GGA-PBEsol predicts that orthorhombic Zr$_2$WGe$_6$ (No. 21) has a computed band gap of 0.00 eV.
SevenNet-0 (machine-learned potential) predicts that MgGeO3 (R3) (R3 order with 88% unlike pairs) has a transverse speed of sound in a polycrystal of 4.256 km/s and an elastic Debye temperature of 657.0 K. Experimentally, MgGeO3 (ilmenite structure, R-3) has a transverse speed of sound of 4.21 km/s (polycrystal).
PBEsol+D3 gives CsCl-type lead monosulfide (under an applied pressure of 6 GPa) a mean Fermi velocity of 6.146 10⁵ m/s.
r²SCAN predicts that monoclinic K$_2$H$_2$Te (No. 15) has a bulk modulus of 14 GPa.